Simulation summary

Compound, Symmetry, Case, Method, VBM depth below vacuum [eV]
(11-20)-oriented ordered Sc0.5Al0.5N surface, P3m1, 10.0 Å film, DFT (PBEsol), 4.31